Calculated properties

[RPBE on rescaled r2SCAN geometries] an extra C atom in amorphous W2N, in one cell, at the highest saddle of the easiest endless path, with nearby atoms W 1.97, W 2.05, W 2.13, W 2.13, W 2.13 Å away, without zero-point energy (remark: not checked against measurements; for H in metallic glasses such barriers are mostly above the measured ones; a learned potential made the glass): activation energy of permeation (per atom, from diamond) = 2.07 eV, activation energy of diffusion = 2.32 eV
[r2SCAN+rVV10] a free-standing (01-11) film of 6 cation layers cut from hexagonal (P-3m1) La2O3, indexed on a 3.9 × 3.9 × 6.1 Å cell, 2×1 cell, with 3 H2O taken up on each face per 55 Å² cell (remark: the same calculation in HSE06 missed its lab check; sensitive to the arrangement of H; the k-mesh can miss a band edge): ionisation energy (from the bulk band edge, mean of both faces) = 5.51 eV
[r2SCAN-D4//ωB97X-D3(BJ)] addition channel of the gas-phase MoO2Cl2 + HCHO reaction leading to Mo(HCOO)(OH)Cl2 (remark: not checked against measurements): transition-state enthalpy at 298 K (relative to the separated reactants, singlet path, step 2 of 2) = 165.8 kJ/mol
[r2SCAN+rVV10 with PBEsol's Born charges and ε∞] perovskite-type SrTiO3 in which lanthanum replaces 2 of the strontium atoms and scandium replaces 2 of the titanium atoms in 8 formula units, one quasi-random cell, stress-free, space group Cc, pseudocubic axes a ≤ b ≤ c, single domain at 0 K and fixed strain (remark: this method missed its lab check; seems to include a switch that may be irreversible; the cell is polar, so this may be a frozen ferroelectric's response; omits the quantum motion that keeps real SrTiO3 non-polar): permittivity between fields of ±1 MV/cm (along c) = 251, polarization induced by 1 MV/cm (along c, in the stiffer sense) = 5.62 μC/cm², energy density stored at 1 MV/cm (along c, in the stiffer sense) = 2.60 J/cm³, polarization induced by 1 MV/cm (along c, in the softer sense) = 38.62 μC/cm², energy density stored at 1 MV/cm (along c, in the softer sense) = 4.66 J/cm³
[DFT-PBEsol] ZrO2 in the tetragonal P42/nmc structure with Sr replacing 3.12% of the cations, charge-balanced by vacancies on 1.56% of the O sites, epitaxially strained to the (111) plane of the polar phase at -2% biaxial strain, in its own lowest-energy orientation, single Zr31SrO63 SQS (remark: not checked against measurements; the tetragonal cell has distorted in this method): shortest edge of the pseudocubic cell = 5.086 Å, middle edge of the pseudocubic cell = 5.092 Å, longest edge of the pseudocubic cell = 5.203 Å
[DFT-r2SCAN] amorphous oxide with a metal composition of In:Ga:Zn = 2:1:1, Zn atom (bonded to 3 O; to 4 O without the defect; 1.80 Å from the defect) at an O vacancy (charge 0; the missing O was bonded to 1 In, 1 Ga and 2 Zn; nearest metals In at 1.5 Å, Ga at 1.8 Å, Zn at 1.8 Å, Zn at 2.8 Å and Ga at 3.7 Å) (remark: not checked against measurements; a learned potential made the glass; with the core hole its sign may differ): initial-state Zn 1s binding-energy shift (relative to its element's mean in the defect-free film) = 0.39 eV, initial-state Zn 1s binding-energy shift (relative to the same atom without the defect) = 0.82 eV
[HSE06 ΔSCF on r2SCAN+rVV10 geometries] hydroxylated m-ZrO2(-111) slab with 4.5 bridge-bonded OH per nm² of surface, surface Zr atom (bonded to 8 O; 1.9 Å below the adsorbate-free surface's top heavy atom) beside reacted SiH2Cl2 (split into SiH2 (on O) and 2 × Cl (on Zr)), at a coverage of 0.75/nm² (remark: its lab check passed, but had no case like this; its calibration, in a metal, may not carry over; other products may be lower; less sure for a transition metal in a compound): core-level Zr 3d5/2 binding energy (from the vacuum level of the adsorbate-free surface, calibrated to one measured line) = 186.20 eV
[LAK on r2SCAN geometries] amorphous oxide with a metal composition of In:Ga:Zn = 2:1:3, O atom (neighbours Zn at 1.88 Å (which has 4 O), Zn at 1.93 Å (3 O), In at 2.13 Å (6 O); 2.49 Å from the defect) at interstitial H (charge 0; as H on metal; nearest metals Zn at 1.6 Å, Zn at 1.7 Å, Zn at 1.9 Å, Zn at 3.2 Å and Zn at 3.2 Å) (remark: a learned potential made the glass; the structure isn't a minimum in HSE06; this form is never the stable one in HSE06): isotropic ¹⁷O hyperfine coupling = -29.2 MHz, principal ¹⁷O hyperfine value (smallest in size) = -13.9 MHz, principal ¹⁷O hyperfine value (middle in size) = -14.2 MHz, principal ¹⁷O hyperfine value (largest in size) = -59.5 MHz